rev-vdW-DF2 predicts that an ordered monolayer of the alkyne C8H6 (R-C≡CH → RCC* + ½ H2, R = phenyl) on pristine (111) facet of Cu (4.55 × 10¹⁴ molecules/cm², 2 per cell) (remark: this kind of calculation missed its lab check) has a z_max(molecules) − z_max(uncoated surface), excluding H atoms of 6.1 Å.